Simulation summary

At the PBEsol level, CdHf2MgO6 (space group Amm2, No. 38) shows a volume of 12 Å^3/atom.
According to HSE06, S3Sn2Sr (space group I4/mmm, No. 139) has a volume of 26 Å^3/atom.
According to PBEsol, MgAl2Se4 (space group I-42m) has a volume of 25 Å^3/atom.
According to r2SCAN+D3(BJ), beta-indium monoselenide (+2% uniaxial deformation along [1-100]) has a volume of 30 Å^3/atom.